Calculated properties

HSE06 run on wurtzite aluminium nitride (No. 186), complex of Zr replacing Al and Si replacing Al, charge +1, spin 1/2, about C1 symmetry, nucleus: N with 3 Al at 1.86 to 1.88 Å and 1 Zr at 2.20 Å, 2.2 Å from the atom with the most spin finished: ¹⁴N HFC principal value Aii (lowest in magnitude) = 0.72 MHz, intermediate-magnitude principal value of the ¹⁴N hyperfine tensor = -3.83 MHz, largest-magnitude principal value of the ¹⁴N hyperfine tensor = -4.08 MHz, core-polarization contribution to the ¹⁴N isotropic hyperfine coupling constant = -0.63 MHz